ScTaO4 (P-1, triclinic) by PBEsol => energy of formation -3.3 eV per atom
KAs4O6Br (P6/mmm, hexagonal) by PBE => energy of formation -1.3 eV per atom
Ga2PCl (R3m, rhombohedral) by PET-MAD-S 1.6 (machine-learned potential) (remark: doubtful: it includes the strain energy of another functional's geometry) => energy of formation -0.4 eV per atom
Sn5Si9 (R3m, rhombohedral) by PBE => energy of formation 0.2 eV per atom
HgCd2ZnO4 (P3m1) by PBEsol => energy of formation -0.9 eV per atom
zinc-blende SiGe by optB88-vdW => energy of formation 0.0 eV per atom
L12 YTl3 by WC => energy of formation -0.3 eV per atom
GeSi3C4 (Amm2, orthorhombic) by PET-MAD-S 1.6 (machine-learned potential) => energy of formation -0.2 eV per atom